Simulation summary

1. Nb adatom on Al/Nb-terminated D022 Al3Nb(112), surface reconstruction not considered: RPBE (remark: the same calculation in r2SCAN missed its lab check on pure metals' adatoms; its lowest form is Nb on Al's site plus Al adatom; a lower path may exist; uses lower magnetic states in which it wasn't relaxed) saddle-point energy for hopping across [11-1], referenced to the unreconstructed defect 0.66 eV